DFT results

r2SCAN+U run on olivine manganese orthogermanate, at 600 K finished: 100 × F_cubic/F_harmonic at classical thermal displacements = 23, four-phonon share of heat-carrying phonon scattering in per cent = 18, coherence contribution to lattice thermal conductivity in percent = 30